B1WC run on Gd3Rb2TlS6 (C2/m) (remark: doubtful: it includes the strain energy of another functional's geometry) finished: mixing enthalpy with respect to R-3m GdTlS2 and R-3m GdRbS2 = -2.730 meV per atom